Calculations on a Zn atom (bonded to 4 O; 2.56 Å from the defect) at interstitial H (charge -1; as H on metal; nearest metals Ga at 1.7 Å, Zn at 1.8 Å, Zn at 2.6 Å, In at 3.0 Å and Ga at 3.1 Å) in amorphous InGaZnO4 (cooled at 270 K/ps) with r2SCAN (remark: not checked against measurements; a learned potential made the glass; usually not the lowest form at this charge; without the cell's charged background, about 0.2 eV higher per unit of positive charge; with the core hole its sign may differ) yield an initial-state ΔBE(Zn 1s) vs. the Zn mean in the defect-free film of -0.07 eV and an initial-state zinc 1s core-electron binding energy minus that of the same atom without the defect of -0.13 eV.